Simulation summary

Task: estimate the r2SCAN+U result for CrTiO₃(OH) (Pmc2₁, #26).
Answer: nearest neighbours (O–H) 0.97 Å, nearest neighbours (Ti–O) 1.84 Å and nearest neighbours (Cr–O) 1.95 Å

Q: What does r2SCAN give for KBeMnS3 (Cmcm)?
A: The nearest neighbours (Be–S) is 2.11 Å, the nearest neighbours (Mn–S) is 2.39 Å and the nearest neighbours (K–S) is 3.10 Å.

Task: estimate the r2SCAN+rVV10 result for C8H8O6Zn (C2/c).
Answer: nearest neighbours (H–O) 0.98 Å, nearest neighbours (H–C) 1.08 Å, nearest neighbours (C–O) 1.25 Å, nearest neighbours (C–C) 1.38 Å and nearest neighbours (Zn–O) 1.97 Å

Task: estimate the r2SCAN+rVV10 result for K₂Y₂NpSe₆ (C2/m, #12).
Answer: nearest neighbours (Np–Se) 2.83 Å, nearest neighbours (Y–Se) 2.87 Å and nearest neighbours (K–Se) 3.29 Å